DFT results

Q: What does B2GP-PLYP-D3(BJ)//ωB97X-D3(BJ) give for dissociative ionization of gas-phase SiF<sub>2</sub>(NH<sub>3</sub>) by electron impact to give SiF(NH<sub>3</sub>)⁺ + F + 2e⁻ (remark: not checked against measurements)?
A: The thermochemical threshold energy at 0 K is 12.35 eV.

Task: estimate the ωB97M-V//ωB97X-D3(BJ) result for the gas-phase dissociative ionization e⁻ + Si(NH2)(OMe)2 → Si(NH2)(OMe) + OCH3⁺ (rearranged) + 2 e⁻ (remark: not checked against measurements).
Answer: thermochemical threshold energy at 0 K 9.76 eV

Task: estimate the r²SCAN-D4//ωB97X-D3(BJ) result for the gas-phase ion-pair formation e⁻ + CaS → Ca⁺ + S⁻ + e⁻ (remark: not checked against measurements).
Answer: thermochemical threshold energy at 0 K 7.64 eV

Task: estimate the r²SCAN-D4//ωB97X-D3(BJ) result for the gas-phase dissociative electron attachment e⁻ + Ga(OEt) → Ga⁻ + OEt (remark: not checked against measurements; an atom's spin-orbit lowering may be too small; a structure keeps a stray imaginary mode).
Answer: thermochemical threshold energy at 0 K 3.50 eV

Q: What does PBE0-D3(BJ)//ωB97X-D3(BJ) give for the gas-phase electron-impact dissociative ionization e + CF<sub>3</sub>CF<sub>2</sub>CH<sub>3</sub> → CH<sub>3</sub>CF<sub>2</sub>⁺ + CF<sub>3</sub> + 2e (parent molecule: 1,1,1,2,2-pentafluoropropane)?
A: The thermochemical threshold energy at 0 K is 11.61 eV.

Task: estimate the ωB97M-V//ωB97X-D3(BJ) result for the PF<sub>3</sub>⁺ + RuH + 2e⁻ fragmentation channel of gas-phase RuH(PF<sub>3</sub>) under electron impact (remark: not checked against measurements).
Answer: thermochemical threshold energy at 0 K 13.33 eV

Q: What does B2GP-PLYP-D3(BJ)//ωB97X-D3(BJ) give for the gas-phase dissociative ionization e⁻ + Ru(allyl)I(CO)3 → RuI(CO)3⁺ + allyl + 2 e⁻ (remark: not checked against measurements)?
A: The thermochemical threshold energy at 0 K is 10.66 eV.

Task: estimate the r²SCAN-D4//ωB97X-D3(BJ) result for the loss of Br⁻ from AlClBr on gas-phase electron attachment to leave neutral AlCl (remark: not checked against measurements).
Answer: thermochemical threshold energy at 0 K -0.63 eV

Q: What does B2GP-PLYP-D3(BJ)//ωB97X-D3(BJ) give for the gas-phase dissociative electron attachment e⁻ + InCl2(NEtMe) → InCl(NEtMe)⁻ + Cl (remark: not checked against measurements)?
A: The thermochemical threshold energy at 0 K is 1.14 eV.

Q: What does PBE0-D3(BJ)//ωB97X-D3(BJ) give for the gas-phase ion-pair formation e⁻ + W(NH2) → W⁺ + NH2⁻ + e⁻ (remark: not checked against measurements; a ground state's spin is unsure)?
A: The thermochemical threshold energy at 0 K is 10.73 eV.

Q: What does PBE0-D3(BJ)//ωB97X-D3(BJ) give for the gas-phase dissociative electron attachment e⁻ + MoO(acac)2 → Mo(acac)2 + O⁻ (acac: acetylacetonato) (remark: not checked against measurements)?
A: The thermochemical threshold energy at 0 K is 4.33 eV.

Q: What does CCSD(T)//ωB97X-D3(BJ) give for fragmentation of a free LiI molecule into atomic lithium and the I⁻ anion upon electron capture (remark: not checked against measurements)?
A: The thermochemical threshold energy at 0 K is 0.55 eV.

Task: estimate the r²SCAN-D4//ωB97X-D3(BJ) result for the gas-phase dissociative electron attachment e⁻ + PMe3 → PMe2 + CH3⁻ (remark: not checked against measurements).
Answer: thermochemical threshold energy at 0 K 2.95 eV

Task: estimate the r²SCAN-D4//ωB97X-D3(BJ) result for the gas-phase dissociative electron attachment e⁻ + GaCl2(OPh) → GaCl2 + OPh⁻ (remark: not checked against measurements).
Answer: thermochemical threshold energy at 0 K 0.55 eV

Task: estimate the ωB97M-V//ωB97X-D3(BJ) result for the gas-phase ion-pair formation e⁻ + MoCl4(OtBu) → MoCl3(OtBu)⁺ + Cl⁻ + e⁻ (remark: not checked against measurements).
Answer: thermochemical threshold energy at 0 K 6.60 eV

Task: estimate the B2GP-PLYP-D3(BJ)//ωB97X-D3(BJ) result for the gas-phase dissociative electron attachment e⁻ + GeH(OMe)2 → Ge(OMe)2 + H⁻ (remark: not checked against measurements).
Answer: thermochemical threshold energy at 0 K 0.51 eV

Task: estimate the ωB97M-V//ωB97X-D3(BJ) result for the gas-phase dissociative electron attachment e⁻ + Ir(MeCp)(C2H4)2 → Ir(MeCp)(C2H4)⁻ + C2H4 (remark: not checked against measurements).
Answer: thermochemical threshold energy at 0 K 1.24 eV

Task: estimate the PBE0-D3(BJ)//ωB97X-D3(BJ) result for the gas-phase dissociative electron attachment e⁻ + Me2SO2 → CH3SO2CH2⁻ + H (parent molecule: dimethyl sulfone) (remark: not checked against measurements).
Answer: thermochemical threshold energy at 0 K 2.31 eV

Q: What does CCSD(T)//ωB97X-D3(BJ) give for the gas-phase ion-pair formation e⁻ + CuMe2 → CuMe⁺ + CH3⁻ + e⁻ (remark: not checked against measurements)?
A: The thermochemical threshold energy at 0 K is 9.70 eV.

Task: estimate the r²SCAN-D4//ωB97X-D3(BJ) result for the gas-phase dissociative electron attachment e⁻ + Zr(NMe2)(OH)2 → Zr(NMe2)(OH) + OH⁻ (remark: not checked against measurements; a ground state's spin is unsure).
Answer: thermochemical threshold energy at 0 K 4.05 eV

Q: What does ωB97M-V//ωB97X-D3(BJ) give for the gas-phase dissociative ionization e⁻ + AlCl2(OiPr) → AlCl(OiPr)⁺ (rearranged) + Cl + 2 e⁻ (remark: not checked against measurements)?
A: The thermochemical threshold energy at 0 K is 12.06 eV.

Task: estimate the CCSD(T)//ωB97X-D3(BJ) result for the loss of I⁻ from GaCl<sub>2</sub>I on gas-phase electron attachment to leave neutral GaCl<sub>2</sub> (remark: not checked against measurements).
Answer: thermochemical threshold energy at 0 K -0.03 eV

Task: estimate the CCSD(T)//ωB97X-D3(BJ) result for the gas-phase dissociative ionization e⁻ + Si(OH)(OtBu) → Si(OtBu) + OH⁺ + 2 e⁻ (remark: not checked against measurements).
Answer: thermochemical threshold energy at 0 K 18.25 eV

Q: What does CCSD(T)//ωB97X-D3(BJ) give for the electron-induced dipolar dissociation of gaseous AsO<sub>2</sub>H into H⁻ and AsO<sub>2</sub>⁺ (remark: not checked against measurements)?
A: The thermochemical threshold energy at 0 K is 12.48 eV.